ωB97M-V/SMD//B3LYP-D4 run on first transition state in the aqueous oxidation of the Si-P bond of SiH2(OH)-PH2 (a cluster model of phosphorus-doped silicon) by H2O2 with NH3, 3 further explicit waters, etchant at 1 mol/L, its parts already together, multistep oxidation; at this point: Si-O forms finished: Si-P Wiberg bond order (bond to the leaving group) = 0.93, intrinsic atomic orbital (IAO) charge on the Si center = 1.01 e, q_IAO(leaving P) = -0.20 e, Si-O Wiberg bond order (forming bond) = 0.16